Simulation summary

| Compound | Symmetry | System | Functional | Result |
|---|---|---|---|---|
| MoPI | No. 187 | - | rVV10 | density of states within about 0.2 eV of the Fermi level 0.726 states/eV per atom |
| Bi2InSbSe6 | - | sheet | GLLB-SC | computed smallest direct gap 1.851 eV |